First-principles data

H-terminated Si(110), reaction GeCl4(g) + H* → GeCl3* + HCl(g) (exchange with a surface group; the two bonds swap partners) at a surface Si atom, 1.25 nm² cell by transition-state theory on HSE06-D3(BJ)//r²SCAN+rVV10 with a CCSD(T) cluster correction (remark: not checked against measurements) => log10 of the pseudo-first-order rate constant (s⁻¹) for reaction of a free site with the gas at 1 Torr and 400 °C -15.3, log10 of the pseudo-first-order rate constant (s⁻¹) for reaction of a free site with the gas at 1 Torr and 600 °C -11.1, log10 of the pseudo-first-order rate constant (s⁻¹) for reaction of a free site with the gas at 1 Torr and 800 °C -8.5, log10 of the pseudo-first-order rate constant (s⁻¹) for reaction of a free site with the gas at 1 Torr and 1000 °C -6.7, log10 of the rate constant (s⁻¹) for reaction from the adsorbed state at 400 °C -6.9, log10 of the rate constant (s⁻¹) for reaction from the adsorbed state at 600 °C -2.3
amorphous SiO2 with 4.1 OH per nm², etch step (*O)2SiF2 + HCl(g) → (*O)SiClF2 + *OH (HCl breaking the Si-O back bond), at a site where one Si atom starts bonded to F at 1.58, F at 1.58, O at 1.59, O at 1.61 Å, 1.45 nm² cell by transition-state theory on RPBE//r²SCAN+rVV10 (remark: r2SCAN+rVV10 missed its lab check on barriers; one patch of a glass that a learned potential made; one site of one small amorphous model; the reference surface relaxed to a lower form; the surface is metastable, as it has a lower form) => log10 of the rate of passing over the activation barrier in s⁻¹ per available site, gas reactant at 1 Torr, 25 °C -24.5, log10 of the rate of passing over the activation barrier in s⁻¹ per available site, gas reactant at 1 Torr, 250 °C -13.0, log10 of the rate of passing over the activation barrier in s⁻¹ per available site, gas reactant at 1 Torr, 600 °C -6.9
clean Ge/Si(001)-(2×1) surface with three Ge layers on top, reaction AsH3(g) → AsH2* + H* (dissociative adsorption) at the two atoms of one dimer (bare Ge and bare Ge), 2.36 nm² cell by transition-state theory on RPBE//r²SCAN+rVV10 (remark: r2SCAN+rVV10 missed its lab check on barriers) => log10 of the gas-surface reaction rate in s⁻¹ per free site at a reactant gas pressure of 1 Torr and 400 °C -2.5, log10 of the gas-surface reaction rate in s⁻¹ per free site at a reactant gas pressure of 1 Torr and 600 °C -1.3, log10 of the gas-surface reaction rate in s⁻¹ per free site at a reactant gas pressure of 1 Torr and 800 °C -0.5, log10 of the gas-surface reaction rate in s⁻¹ per free site at a reactant gas pressure of 1 Torr and 1000 °C 0.0